Calculations on Li impurity at the Σ5 (310)[001] symmetric tilt grain boundary in face-centered cubic Cu (one segregated atom for every 0.81 nm² of boundary) with r2SCAN (remark: only its sign was checked against measurements) yield a Rice-Wang change in the work of separation per solute atom (negative if embrittling) (solute at its most stable site on either fracture surface) of -0.60 eV and a change in the work of separation per area (solute at its most stable site on either fracture surface) of -0.12 J/m².

Calculations on Mn substituting for Ti at the coincidence interface of C54 TiSi2(001) with Si-terminated 3C-SiC(111) (one solute atom per 0.59 nm², matched at 3:7 surface cells, rotated by 10.7°, SiC strained by 1.6% and 1%, with a the shortest axis and c the longest) with RPBE (remark: the same calculation in r2SCAN missed its lab check; an idealized interface, with no sites tried inside the SiC; includes a transfer of charge that parted faces wouldn't have) yield a Rice-Wang change in the work of separation per solute atom (negative if embrittling) (solute on the SiC fracture surface) of 1.17 eV.

With RPBE, we obtain for substitutional Ti on the Co site at the coincidence-site interface of Si-terminated CoSi2(111) and elemental Ru(0001) (1 solute per 0.86 nm², 7:13 surface unit cell match, twist angle 5.2°, Ru strain 2% and 2%) (remark: the same calculation in r2SCAN missed its lab check; an idealized interface, with no sites tried inside the Ru; the conductor would break within itself first) a Rice-Wang change in the work of separation per solute atom (negative if embrittling) (solute on the Ru fracture surface) of 0.88 eV.

Calculations on Ta in place of Ru at the RuAl(110) / TiN(111) (Ti-terminated) coincidence interface (A = 1.64 nm² per solute, coincidence lattice of 13:21 surface meshes, azimuthal rotation 11.3°, TiN strained by 1.7% and -1.2%) with PBEsol (remark: the same calculation in r2SCAN missed its lab check; an idealized interface, with no sites tried inside the TiN; the conductor would break within itself first) yield a Rice-Wang change in the work of separation per solute atom (negative if embrittling) (solute on the RuAl fracture surface) of -1.07 eV.

With RPBE, we obtain for Al_Si at the coincidence-site-lattice interface between Si-terminated NiSi2(111) and N-terminated TiN(111) (A = 0.88 nm² per solute, coincidence lattice of 7:12 surface meshes, azimuthal rotation 10.9°, TiN strained by -2.8% and -2.8%) (remark: the same calculation in r2SCAN missed its lab check; an idealized interface, with no sites tried inside the TiN; the conductor would break within itself first; the fracture surfaces are metastable) a Rice-Wang change in the work of separation per solute atom (negative if embrittling) (solute on the NiSi2 fracture surface) of 0.07 eV.

With RPBE, we obtain for Ti substituting for Ni at the Σ7 (321)[-111] symmetric tilt grain boundary in CsCl-type NiAl (one segregated atom for every 0.92 nm² of boundary) (remark: not checked against measurements) a Rice-Wang change in the work of separation per solute atom (negative if embrittling) (solute at its most stable site on either fracture surface) of 0.26 eV.

With RPBE, we obtain for Cl substituting for Si at the coincidence interface of C54 TiSi2(001) with N-terminated wurtzite AlN(000-1) (one solute atom per 0.79 nm², matched at 4:9 surface cells, rotated by 0.1°, AlN strained by 2.5% and 1.9%, with a the shortest axis and c the longest) (remark: the same calculation in r2SCAN missed its lab check; an idealized interface, with no sites tried inside the AlN; may depend strongly on the coverage; the conductor would break within itself first; the fracture surfaces are metastable) a Rice-Wang change in the work of separation per solute atom (negative if embrittling) (solute on the TiSi2 fracture surface) of -2.75 eV.

With r2SCAN+rVV10, we obtain for interstitial N at the coincidence interface of Si-terminated CoSi2(111) with two sheets of graphene (area per solute 1.10 nm², commensurate at 3:7 surface cells, twist angle of 10.9°, in-plane strains of 0.1% and 0.1% in the graphene) (remark: the same calculation in r2SCAN missed its lab check; an idealized interface, with no sites tried inside the graphene) a Rice-Wang change in the work of separation per solute atom (negative if embrittling) (solute on the CoSi2 fracture surface) of -0.02 eV.

With RPBE, we obtain for the bcc Mo Σ13 (510)[001] symmetric tilt grain boundary containing Ar (one segregated atom for every 0.76 nm² of boundary) (remark: only its sign in r2SCAN was checked against measurements) a Rice-Wang change in the work of separation per solute atom (negative if embrittling) (solute left where the cleavage finds it) of -6.05 eV.

With RPBE, we obtain for Mo at the Ru(0001)/TiN(001) coincidence interface (A = 1.01 nm² per solute, coincidence lattice of 16:11 surface meshes, azimuthal rotation 4.3°, TiN strained by 3.1% and -0.2%) (remark: the same calculation in r2SCAN missed its lab check; an idealized interface, with no sites tried inside the TiN) a Rice-Wang change in the work of separation per solute atom (negative if embrittling) (solute on the TiN fracture surface) of 4.34 eV.

Calculations on the Ti atom at the coherent Ir/Ru interface with Ir(111) ∥ Ru(0001) (1 solute per 0.77 nm², 1:1 surface unit cell match, twist angle 0°, Ru strain 0.5% and 0.5%) with r2SCAN (remark: this method missed its lab check; an idealized interface, with no sites tried inside the Ru; the conductor would break within itself first) yield a Rice-Wang change in the work of separation per solute atom (negative if embrittling) (solute on the Ru fracture surface) of 2.01 eV and a change in the work of separation per area (solute on the Ru fracture surface) of 0.42 J/m².

With PBEsol, we obtain for Cu substituting for Co at the Σ3 (112)[1-10] symmetric tilt grain boundary in fluorite CoSi2 (one solute atom per 1.04 nm²) (remark: not checked against measurements; the fracture surfaces are metastable) a Rice-Wang change in the work of separation per solute atom (negative if embrittling) (solute at its most stable site on either fracture surface) of -1.23 eV.

With r2SCAN, we obtain for Mg segregant at the N-terminated Rh(111)/TiN(111) coincidence interface (A = 1.00 nm² per solute, coincidence lattice of 16:13 surface meshes, azimuthal rotation 13.9°, TiN strained by -0.4% and -0.4%) (remark: this method missed its lab check; an idealized interface, with no sites tried inside the TiN; the host has moments that may be an artifact) a Rice-Wang change in the work of separation per solute atom (negative if embrittling) (solute on the TiN fracture surface) of -0.63 eV and a change in the work of separation per area (solute on the TiN fracture surface) of -0.10 J/m².

With RPBE+D4, we obtain for Mn substituting for Al at the coincidence interface of Al-terminated θ-CuAl2(001) with two sheets of graphene (one solute atom per 1.08 nm², matched at 3:20 surface cells, rotated by 15°, graphene strained by 3.5% and -0.4%) (remark: the same calculation in r2SCAN missed its lab check; an idealized interface, with no sites tried inside the graphene; its dispersion energy is unsure; its electronic state is unsure) a Rice-Wang change in the work of separation per solute atom (negative if embrittling) (solute on the CuAl2 fracture surface) of -0.06 eV.

Calculations on the B interstitial at the coincidence interface between tetragonal MoSi2(110) and N-terminated TaN(0001) (WC structure) (A = 0.71 nm² per solute, coincidence lattice of 4:9 surface meshes, azimuthal rotation 0.1°, TaN strained by 2.8% and 2.5%) with PBEsol (remark: the same calculation in r2SCAN missed its lab check; an idealized interface, with no sites tried inside the TaN; the fracture surfaces are metastable) yield a Rice-Wang change in the work of separation per solute atom (negative if embrittling) (solute on the TaN fracture surface) of -0.42 eV.

Calculations on aluminum substituted on an W site at the coincidence interface of tetragonal WSi2(110) with Si-terminated 3C-polytype SiC(111) (A = 0.71 nm² per solute, coincidence lattice of 4:9 surface meshes, azimuthal rotation 0.2°, SiC strained by -1.7% and -2.5%) with PBEsol (remark: the same calculation in r2SCAN missed its lab check; an idealized interface, with no sites tried inside the SiC) yield a Rice-Wang change in the work of separation per solute atom (negative if embrittling) (solute on the WSi2 fracture surface) of -1.45 eV.

Calculations on interstitial F at the coincident interface between θ-phase CuAl2(001) with Al termination and WC-prototype TaN(0001) with Ta termination (A = 1.08 nm² per solute, coincidence lattice of 3:15 surface meshes, azimuthal rotation 15°, TaN strained by 0.1% and -3.7%) with RPBE (remark: the same calculation in r2SCAN missed its lab check; an idealized interface, with no sites tried inside the TaN; the conductor would break within itself first; the fracture surfaces are metastable) yield a Rice-Wang change in the work of separation per solute atom (negative if embrittling) (solute on the CuAl2 fracture surface) of -1.04 eV.

With PBEsol, we obtain for Y segregated to the coincidence interface between Mo(001) and TiN(001) (A = 0.79 nm² per solute, coincidence lattice of 8:9 surface meshes, azimuthal rotation 45°, TiN strained by -0.7% and -0.7%) (remark: the same calculation in r2SCAN missed its lab check; an idealized interface, with no sites tried inside the TiN) a Rice-Wang change in the work of separation per solute atom (negative if embrittling) (solute on the Mo fracture surface) of -1.10 eV.

Calculations on Nb at the (11-21)[1-100] symmetric tilt grain boundary in hcp Ru (one solute atom per 0.84 nm²) with r2SCAN (remark: only its sign was checked against measurements; the host has moments that may be an artifact) yield a Rice-Wang change in the work of separation per solute atom (negative if embrittling) (solute left where the cleavage finds it) of -0.20 eV and a change in the work of separation per area (solute left where the cleavage finds it) of -0.04 J/m².

With rev-vdW-DF2, we obtain for Ag at the coincidence interface of Mo(110) with two sheets of graphene (one solute atom per 1.12 nm², matched at 16:22 surface cells, rotated by 6.2°, graphene strained by -0.1% and -2.6%) (remark: the same calculation in r2SCAN missed its lab check; an idealized interface, with no sites tried inside the graphene) a Rice-Wang change in the work of separation per solute atom (negative if embrittling) (solute on the graphene fracture surface) of 2.08 eV.

With RPBE, we obtain for Mo-doped Ir(111)/bcc Ta(110) coincidence interface (1 solute per 0.77 nm², 6:5 surface unit cell match, twist angle 19.5°, Ta strain 0.8% and -1.3%) (remark: the same calculation in r2SCAN missed its lab check; an idealized interface, with no sites tried inside the Ta; the conductor would break within itself first) a Rice-Wang change in the work of separation per solute atom (negative if embrittling) (solute on the Ta fracture surface) of 2.12 eV.

Calculations on Re at the bcc W Σ5 (210)[001] symmetric tilt GB (one segregated atom for every 0.90 nm² of boundary) with RPBE (remark: only its sign in r2SCAN was checked against measurements) yield a Rice-Wang change in the work of separation per solute atom (negative if embrittling) (solute left where the cleavage finds it) of 0.15 eV.

Calculations on Zn at the coherently matched interface of an h-BN bilayer with Cu(111) (A = 0.66 nm² per solute, coincidence lattice of 1:1 surface meshes, azimuthal rotation 0°, BN strained by 0.7% and 0.7%) with RPBE+D4 (remark: the same calculation in r2SCAN missed its lab check; an idealized interface, with no sites tried inside the BN) yield a Rice-Wang change in the work of separation per solute atom (negative if embrittling) (solute on the Cu fracture surface) of -0.10 eV.

Calculations on W solute at the CSL-matched Rh(111)‖Ti(0001) interface (1 solute per 1.00 nm², 16:13 surface unit cell match, twist angle 13.9°, Ti strain 1.6% and 1.6%) with RPBE (remark: the same calculation in r2SCAN missed its lab check; an idealized interface, with no sites tried inside the Ti; the conductor would break within itself first) yield a Rice-Wang change in the work of separation per solute atom (negative if embrittling) (solute on the Rh fracture surface) of -0.52 eV.